Compound  Symmetry  Case  Method  Remark  Result
MgLa₂Y  P4mm  (001) biaxial strain, ε_∥ = +1.6%, ε_⊥ = 0  r²SCAN  -  density of states N(E) averaged over approximately E_F ± 0.2 eV 1.310 states/eV per atom; average electron speed at the Fermi level 2.792 10⁵ m/s; E_strain 3.450 meV atom⁻¹; half-trace of the in-plane stress tensor (compression negative) 0.997 GPa
VFe₃  Pm3̄m  -0.5% strain applied along the [111] axis  PBEsol  doubtful  density of states N(E) averaged over approximately E_F ± 0.2 eV 0.948 states/eV per atom; average electron speed at the Fermi level 3.674 10⁵ m/s; spin polarization P close to the Fermi level -34.91 %; highest spin moment of any atom 1.084 μ_B; E_strain 0.350 meV atom⁻¹; uniaxial stress (+ tensile, − compressive) -2.056 GPa